First-principles data

1. bare monoclinic-phase HfO$_{2}$ ($\bar{1}$11) substrate, surface Hf atom (bonded to 6 O, and to F of the adsorbate; 1.0 Å below the adsorbate-free surface's top heavy atom; one of 2 alike) beside the adsorbed product of the step MoF6 → MoF5* + F*, adsorbate coverage of 0.76 per nm²: HSE06 ΔSCF on r²SCAN+rVV10 geometries (remark: its lab check passed, but had no case like this; its calibration, in a metal, may not carry over; the product may have lower forms; less sure for a transition metal in a compound) core-level Hf 4f7/2 binding energy (from the vacuum level of the adsorbate-free surface, calibrated to one measured line) 22.03 eV
2. silanol-terminated SiO$_{2}$ (α-cristobalite, (101) face) with 4.9 single ≡Si–OH sites per nm², Hf atom (in C6H20HfN3O3Sn; bonded to 3 O and N, and to 2 O of the surface) of the adsorbed product of the step Hf-O-H* + Sn(NMe2)4 → Hf-O-Sn(NMe2)3* + HNMe2 (earlier: HfCl4 binds at O-H and loses Cl as HCl, then H2O replaces the grafted group's Cl with OH, releasing HCl (three times)), adsorbate coverage of 0.61 per nm²: r²SCAN ΔSCF on r²SCAN+rVV10 geometries (remark: its lab check passed, but had no case like this; its calibration, in a metal, may not carry over; the product may have lower forms; less sure for a transition metal in a compound) core-level Hf 4f7/2 binding energy (from the vacuum level of the adsorbate-free surface, calibrated to one measured line) 22.27 eV
3. amorphous Al$_{2}$O$_{3}$ with a surface OH density of 7.2 nm⁻², Hf atom (bonded to 4 F, and to 3 O of the surface) of intact adsorbed HfF4, adsorbate coverage of 0.90 per nm²: HSE06 ΔSCF on r²SCAN+rVV10 geometries (remark: its lab check passed, but had no case like this; one small patch, and a learned potential made the glass; the surface is metastable, as it has a lower form; its calibration, in a metal, may not carry over; a bond of the surface opens; less sure for a transition metal in a compound) core-level Hf 4f7/2 binding energy (from the vacuum level of the adsorbate-free surface, calibrated to one measured line) 22.13 eV
4. Si(100)-(2×1) slab with one OH at the same end of every dimer in a row and one H at the opposite end, Hf atom (in C9H24HfN3; bonded to 3 N, and to O of the surface) of the adsorbed product of the step O-H* + Hf(NEtMe)4 → O-Hf(NEtMe)3* + HNEtMe, adsorbate coverage of 0.85 per nm²: PBEsol ΔSCF on r²SCAN+rVV10 geometries (remark: its lab check passed, but had no case like this; its calibration, in a metal, may not carry over; the product may have lower forms; less sure, as electrons probably drifted into a level that the hole pulls down; less sure for a transition metal in a compound) core-level Hf 4f7/2 binding energy (from the vacuum level of the adsorbate-free surface, calibrated to one measured line) 19.75 eV
5. Si$_{3}$N$_{4}$(0001) (β phase, NH$_{2}$: 6.0 nm⁻², NH: 6.0 nm⁻²), Hf atom (in C7H14HfN3; bonded to 3 N and 5 C, and to N of the surface) of the adsorbed product of the step N-Hf(C5H5)(NMe2)2* + N2H4 → N-Hf(C5H5)(NMe2)(NHNH2)* + HNMe2 (earlier: HfCp(NMe2)3 binds at N-H and loses NMe2 as HNMe2), adsorbate coverage of 0.67 per nm²: r²SCAN ΔSCF on r²SCAN+rVV10 geometries (remark: its lab check passed, but had no case like this; its calibration, in a metal, may not carry over; the product may have lower forms; less sure for a transition metal in a compound) core-level Hf 4f7/2 binding energy (from the vacuum level of the adsorbate-free surface, calibrated to one measured line) 19.68 eV